β-Si3N4, +1.5% equibiaxial strain in (0001); DFT-r2SCAN; εzz (z normal to the (0001) plane): -0.545 %
Ti2AlN (P63/mmc), -0.5% biaxial strain in the (0001) plane; DFT-r2SCAN; εzz (z normal to the (0001) plane): 0.303 %
rhombohedral BaIr2Cu (R3m), -2.4% equibiaxial strain in (0001); DFT-r2SCAN; εzz (z normal to the (0001) plane): 1.003 %
rhombohedral Zn3Al2S5Se (R3), -1% equibiaxial strain in (0001); DFT-r2SCAN; εzz (z normal to the (0001) plane): 0.496 %
trigonal HfRuI6 (P-31m), +0.75% equibiaxial strain in (0001); HSE06+D3; εzz (z normal to the (0001) plane): -0.110 %
rhombohedral NaGaO2 (R-3m), +1% equibiaxial strain in (0001); DFT-r2SCAN; εzz (z normal to the (0001) plane): -0.464 %
rhombohedral Zn3MoO6 (R3), -1% equibiaxial strain in (0001); DFT-r2SCAN; εzz (z normal to the (0001) plane): 0.550 %
trigonal In4Al2AsSb5 (P3m1), -2% equibiaxial strain in (0001); DFT-r2SCAN; εzz (z normal to the (0001) plane): 1.146 %